GGA-PBEsol predicts that SnSi7 (space group P-43m) has a volume of 22 Å³ per atom. GGA-PBEsol gives fcc Ir (space group Fm-3m) (+6.75% shear strain between [001] and [110]) an electron-phonon coupling constant λ of 0.469 and an electrons' mean free path at 300 K of 7.751 nm. In the lab, unstrained Ir (Fm-3m) shows an electron–phonon coupling constant of 0.34 (by McMillan's formula).